AuP5O13 in No. 7, H_i by r2SCAN+rVV10, against HSE06's band edges => defect formation energy of interstitial hydrogen in the +1 charge state for E_F at the top of the valence band -0.08 eV
CuTaS3 in No. 62, H_i by r2SCAN, against HSE06's band edges => defect formation energy of interstitial hydrogen in the +1 charge state for E_F at the top of the valence band 0.44 eV
BaNb8O14 in Pbam, interstitial H by r2SCAN, against HSE06's band edges => defect formation energy of interstitial hydrogen in the +1 charge state for E_F at the top of the valence band -0.69 eV
AgTaS3 in Pnma, interstitial H by r2SCAN, against HSE06's band edges => defect formation energy of interstitial hydrogen in the +1 charge state for E_F at the top of the valence band 0.03 eV
β-SnSe, H_i by r2SCAN+rVV10, against HSE06's band edges => defect formation energy of interstitial hydrogen in the +1 charge state for E_F at the top of the valence band 1.42 eV
BaNb2O4 in No. 19, H_i by r2SCAN, against HSE06's band edges => defect formation energy of interstitial hydrogen in the +1 charge state for E_F at the top of the valence band 1.66 eV
Ca3BiI3 in No. 221, H_i by the study of a defect (r2SCAN+rVV10, against HSE06's band edges) => defect formation energy of interstitial hydrogen in the +1 charge state for E_F at the top of the valence band 0.95 eV, E_form (mid-gap Fermi level, growth conditions favoring the defect) 1.53 eV
LaBiSbI3 in P3, interstitial H by r2SCAN+rVV10, against HSE06's band edges => defect formation energy of interstitial hydrogen in the +1 charge state for E_F at the top of the valence band 1.41 eV
ZnWN2 in No. 194, H_i by r2SCAN, against HSE06's band edges => defect formation energy of interstitial hydrogen in the +1 charge state for E_F at the top of the valence band 2.31 eV
ScZnPO in No. 166, H_i by r2SCAN, against HSE06's band edges => defect formation energy of interstitial hydrogen in the +1 charge state for E_F at the top of the valence band 1.69 eV